DFT results

Formula; Symmetry; Method; Result
monoclinic intermetallic Pd6Ag5Sn; P2/m; r2SCAN; "mean Bader charge on palladium atoms -0.22 e; mean Bader charge on silver atoms 0.09 e; mean Bader charge on tin atoms 0.83 e"
defect chalcopyrite zinc aluminum telluride; -; GW (G0W0 from r²SCAN); calculated VBM–CBM gap 2.94 eV
orthorhombic lanthanum iridium telluride (La7Ir2Te2); Imm2; r2SCAN; "5d-projected electron count per La site in the occupied bands 2.2; mean energy of the filled lanthanum 5d states measured from the Fermi level -1.91 eV; 4f-projected electron count per La site in the occupied bands 0.2; mean energy of the filled lanthanum 4f states measured from the Fermi level -1.88 eV; 5d-projected electron count per Ir site in the occupied bands 8.0; mean energy of the filled iridium 5d states measured from the Fermi level -2.58 eV"
hexagonal intermetallic Y3Mg3RhPt2; P-62m; r2SCAN; "bandwidth of hyperbolic dispersion 0.00 eV; average interband dielectric loss factor ε″ over the 800–2500 nm band 42"
tetragonal intermetallic Ti2RuAl; P4/mmm; r2SCAN; net spin moment 0.00 μB/atom
tetragonal CuNdOTe; P4/nmm; r2SCAN; "mean Bader atomic volume of neodymium 18.1 Å³; mean Bader atomic volume of copper 14.6 Å³; mean Bader atomic volume of oxygen 13.5 Å³; mean Bader atomic volume of tellurium 33.2 Å³"
monoclinic AcB2CeO6; C2/c; r²SCAN+U; "spin splitting between the valence band edges 2.50 eV; opposite-spin CBM relative to the overall CBM 0.71 eV"
hexagonal yttrium platinum boride (YPt6B2); P6/mmm; r2SCAN; "Fermi-level density of states g(E_F) in the presence of SOC 0.32 per eV per atom; binding energy per atom relative to free atoms (SOC included) 5.98 eV/atom"
NaCl5; Cm; r²SCAN+rVV10; "mean Bader charge on sodium atoms 0.89 e; mean Bader charge on chlorine atoms -0.18 e"
hexagonal samarium cobalt boride (SmCo3B2); P6/mmm; r2SCAN; "unscreened plasma energy of the conduction electrons 3.09 eV; minimum unscreened plasma energy over polarizations 2.16 eV; lowest plasmon excitation energy 13.59 eV; opaque-surface solar absorptance α_sol 44 %; T_vis of a 10 nm film 23 %; bandwidth of hyperbolic dispersion 0.00 eV"
Hf2Rh3Al; P-3m1; r2SCAN; electronic density of states at the Fermi level N(E_F) 0.53 per eV per atom
tetragonal intermetallic Ta4W3Cr; P4/mmm; r2SCAN; calculated energy gap including spin-orbit interaction 0.00 eV
orthorhombic chromium tetraboride; Immm; r2SCAN; "unscreened plasma frequency 2.46 eV; RMS Fermi velocity 4.51 ×10⁵ m/s; ρ_0 × λ 38.6 ×10⁻¹⁶ Ω m²; smallest principal plasma frequency 1.39 eV; largest principal plasma frequency 3.11 eV; product of resistivity and electron mean free path along the most favourable axis 26.5 ×10⁻¹⁶ Ω m²"
Cr2AsSe; P-6m2; r2SCAN; "mean Bader charge on chromium atoms 1.06 e; mean Bader charge on arsenic atoms -1.07 e; mean Bader charge on selenium atoms -1.06 e"
CaRhIrGa2; P4/nmm; r2SCAN; "lightness (L*) 82; a* coordinate in CIELAB color space 0.00; CIE b* 3; C* (CIELAB color) 3"
trigonal rubidium thallium lead fluoride (RbTlPbF6); P312; r2SCAN; "nearest-neighbour bond length d(Tl–F) 2.18 angstrom; nearest-neighbour bond length d(Pb–F) 2.45 angstrom; nearest-neighbour bond length d(Rb–F) 2.84 angstrom"
α-Cr2Ti; -; r2SCAN; "mean Bader atomic volume of titanium 10.4 Å³; mean Bader atomic volume of chromium 14.7 Å³"
Sc6Zn2Al; Immm; r2SCAN; volume per atom 21.4 Å^3/atom
orthorhombic rhodium antimonide (Rh5Sb); Cmmm; r2SCAN; bulk modulus B 243 GPa
orthorhombic lanthanum tin germanide (La12SnGe5); Immm; r2SCAN; Fermi-level density of states g(E_F) in the presence of SOC 0.69 per eV per atom
tetragonal intermetallic Pd4Pt4Cu; I4/mmm; r2SCAN; "magnitude of C_Q(Cu) 3.97 MHz; highest nuclear quadrupole resonance frequency of copper 1.98 MHz"
monoclinic C14H16O3; P2_1/m; r2SCAN; r²SCAN bandgap excluding SOC 2.09 eV
TaCr2; Fd-3m; r2SCAN; "interband imaginary permittivity ε″ at 0.5 eV 52; interband imaginary permittivity ε″ at 0.75 eV 28; interband imaginary permittivity ε″ at 1 eV 22; interband imaginary permittivity ε″ at 1.25 eV 29; interband imaginary permittivity ε″ at 1.5 eV 33; interband imaginary permittivity ε″ at 2 eV 48"
tetragonal GeLa2O8W; I-4; r2SCAN; "5d-projected electron count per La site in the occupied bands 1.1; barycentre of the filled part of the La 5d band referenced to the valence band edge E_v -2.89 eV; 4f-projected electron count per La site in the occupied bands 0.2; barycentre of the filled part of the La 4f band referenced to the valence band edge E_v -1.87 eV; 4s-projected electron count per Ge site in the occupied bands 0.6; barycentre of the filled part of the Ge 4s band referenced to the valence band edge E_v -6.01 eV"
GeSeBr2; Pnna; r²SCAN+rVV10 shifted to the HSE06 gap; "static index of refraction (electronic only) 2.09; high-frequency dielectric constant ε_∞ 4.37; 589 nm refractive index 2.18; Δn(λ → ∞) 0.059; optical anisotropy Δn (589 nm) 0.068; ν_d 15"
monoclinic intermetallic La3Ru2Sn3; C2/m; r2SCAN; electronic density of states at the Fermi level N(E_F) 0.59 per eV per atom
tetragonal rubidium osmium hydride (Rb3OsH7); P4_2/mnm; r2SCAN; "energy above the convex hull 0.0 meV/atom; E_coh 2.76 eV/atom; density 3.97 g/cm³; formation energy E_f calculated with spin–orbit coupling (SOC) -0.330 eV/atom"
trigonal AtCrO6Sr; P312; HSE06; "calculated smallest direct band-gap energy E_g,dir 1.35 eV; calculated energy gap including spin-orbit interaction 1.30 eV"
monoclinic cesium gold selenide (Cs3AuSe); P2_1/m; r²SCAN+rVV10; "selenium electric field gradient (V_zz) 3.17 ×10²¹ V/m²; EFG asymmetry parameter η at the Se site 0.55"
C10H16O4; P-1; r²SCAN+rVV10; "hole effective mass at 14° from [110] 2.9 m_e; hole effective mass at 25° from [1−10] 17 m_e; hole effective mass at 8° from [011] 22 m_e"
monoclinic intermetallic In4Sn; C2/m; r2SCAN; "indium 5s density of states at the Fermi energy per eV per indium atom 0.12; indium 5p density of states at the Fermi energy per eV per indium atom 0.28; tin 5s density of states at the Fermi energy per eV per tin atom 0.093; tin 5p density of states at the Fermi energy per eV per tin atom 0.40"
tetragonal lanthanum manganese palladium arsenide (La2MnPd3As4); P-4m2; r2SCAN; "magnitude of C_Q(Mn) 2.37 MHz; highest nuclear quadrupole resonance frequency of manganese 0.712 MHz"